First-principles data

1. orthorhombic MoZrGe (Pnma), (100) surface plane, 3.5 Å thick layer: PET-OMat-S (machine-learned potential) surface formation energy 2.22 J m⁻²
2. hexagonal MnTaGe (P-62m), (10-10) surface plane, 16.7 Å thick layer: PBEsol surface formation energy 2.73 J m⁻²
3. orthorhombic AlGa2Sb3 (Cmc21), (100) surface plane, 6.5 Å thick layer: MACE-MPA-0 (machine-learned potential) surface formation energy 0.37 J m⁻²
4. tetragonal Sn4AgPd (P4/mmm), (101) surface plane, 7.6 Å thick layer: PET-MAD-S 1.6 (machine-learned potential) surface formation energy 0.56 J m⁻²
5. trigonal InAuSb (P3m1), (11-20) surface plane, 8.1 Å thick layer: PBEsol surface formation energy 0.69 J m⁻²
6. rhombohedral InAu4Sc2Mg (R-3m), (11-20) surface plane, 9.4 Å thick layer: r2SCAN surface formation energy 1.10 J m⁻²
7. monoclinic AuPd2Pt (C2/m), (11-20) surface plane, 5.6 Å thick layer: PBEsol surface formation energy 1.93 J m⁻²
8. monoclinic LaAsP (P21/c), (010) surface plane, 13.4 Å thick layer: r²SCAN+SOC (remark: doubtful: it includes the strain energy of another functional's geometry) surface formation energy 0.80 J m⁻²
9. ScFe4As2 (P42/mnm), (100) surface, 10.4 Å film: HISS (remark: doubtful: it includes the strain energy of another functional's geometry) surface formation energy 1.14 J m⁻²
10. monoclinic In3Ag2 (C2/m), (100) surface plane, 13.5 Å thick layer: HISS (remark: doubtful: it includes the strain energy of another functional's geometry) surface formation energy 0.44 J m⁻²
11. Ti2CoCu (Fm-3m), (110) surface, 6.3 Å film: HSE06 (remark: doubtful: it includes the strain energy of another functional's geometry) surface formation energy 1.82 J m⁻²
12. orthorhombic VTi2O6 (Pnnm), (100) surface plane, 4.7 Å thick layer: HSE06 surface formation energy 0.90 J m⁻²
13. IrNi2 (I4/mmm), (001) surface, 5.1 Å film: r²SCAN+rVV10 (remark: doubtful: it includes the strain energy of another functional's geometry) surface formation energy 2.73 J m⁻²
14. Ba2AuO2I (R-3m), (11-20) surface, 10.8 Å film: BEEF-vdW surface formation energy 0.43 J m⁻²
15. LaBiTe (Pnma), (100) surface, 12.0 Å film: r2SCAN surface formation energy 1.00 J m⁻²
16. orthorhombic FeNb8 (Fmmm), (010) surface plane, 9.7 Å thick layer: r2SCAN surface formation energy 2.39 J m⁻²
17. tetragonal Au2Sc3Mg (P4/mmm), (110) surface plane, 9.7 Å thick layer: HSE06 (remark: doubtful: it includes the strain energy of another functional's geometry) surface formation energy 1.18 J m⁻²
18. monoclinic ordered PdSe0.5S1.5 (P21), (100) surface plane, 11.5 Å thick layer: r²SCAN+rVV10 (remark: doubtful: it includes the strain energy of another functional's geometry) surface formation energy 0.79 J m⁻²
19. rhombohedral Pd2Se3 (R-3c), (0001) surface plane, 8.2 Å thick layer: PBEsol surface formation energy 0.36 J m⁻²
20. orthorhombic Ni2MgCa2 (Immm), (100) surface plane, 8.3 Å thick layer: vdW-DF-cx (remark: doubtful: it includes the strain energy of another functional's geometry) surface formation energy 1.08 J m⁻²
21. tetragonal ScBaSi (P4/nmm), (100) surface plane, 9.5 Å thick layer: r2SCAN surface formation energy 0.86 J m⁻²
22. orthorhombic TlF3 (Pnma), (010) surface plane, 10.6 Å thick layer: HSE06 (remark: doubtful: it includes the strain energy of another functional's geometry) surface formation energy 0.15 J m⁻²
23. Mg3NiIn3Ge2 (P-62m), (10-10) surface, 6.3 Å film: HSE06 (remark: doubtful: it includes the strain energy of another functional's geometry) surface formation energy 0.71 J m⁻²
24. cubic ZnAgYLa (F-43m), (110) surface plane, 7.7 Å thick layer: HSEsol (remark: doubtful: it includes the strain energy of another functional's geometry) surface formation energy 1.03 J m⁻²
25. orthorhombic Pd5Co (Cmmm), (100) surface plane, 5.7 Å thick layer: MEAM (force field) surface formation energy 1.85 J m⁻²
26. AuGaTe3 (P-1), (010) surface, 12.8 Å film: BLYP (remark: doubtful: it includes the strain energy of another functional's geometry) surface formation energy -0.03 J m⁻²
27. orthorhombic ordered CdSe0.5Te0.5 (Pmn21), (100) surface plane, 8.9 Å thick layer: LDA (remark: doubtful: it includes the strain energy of another functional's geometry) surface formation energy 0.36 J m⁻²
28. AgAl5 (P-3m1), (10-10) surface, 9.9 Å film: PET-OMAD-S (machine-learned potential) surface formation energy 1.04 J m⁻²
29. hexagonal Zn3S2Te (P63mc), (10-10) surface plane, 3.4 Å thick layer: r2SCAN surface formation energy 0.48 J m⁻²
30. orthorhombic GaAu (Pnma), (110) surface plane, 4.7 Å thick layer: PBEsol surface formation energy 0.92 J m⁻²
31. orthorhombic WUC2 (Pnma), (001) surface plane, 11.0 Å thick layer: PET-MAD-S 1.6 (machine-learned potential) surface formation energy 2.79 J m⁻²
32. tetragonal Ir2V (I41/amd), (001) surface plane, 17.3 Å thick layer: r2SCAN surface formation energy 3.47 J m⁻²